With DD-PBE0 on HSE06 geometries, we obtain for Au on Si's site next to N on Si's site in diamond cubic Si (space group Fd-3m) (charge 0, spin 1, about C3v symmetry, nucleus: Si with 4 Si at 2.35 to 2.36 Å, 5.92 Å from the atom with the most spin, mean of 6 alike) (remark: the ground state is unsure; the isotropic part lacks core polarization) an isotropic ²⁹Si hyperfine coupling a of -11.1 MHz and an axial ²⁹Si hyperfine coupling b (A∥ = a + 2b) of -2.19 MHz.
Calculations on the vacancy-hydrogen pair (V_Si–H_i) in 4H-silicon carbide (4H polytype, charge 0, spin 3/2, on the hexagonal site of Si, about C3v symmetry, nucleus: Si with 4 C at 1.88 to 1.89 Å, 4.61 Å from the atom with the most spin, mean of 3 alike) with PBEsol on HSE06 geometries (remark: a state with opposed spins is lower; not HSE06's ground state; the isotropic part lacks core polarization) yield an isotropic ²⁹Si hyperfine coupling a of -1.69 MHz and an axial ²⁹Si hyperfine coupling b (A∥ = a + 2b) of -0.53 MHz.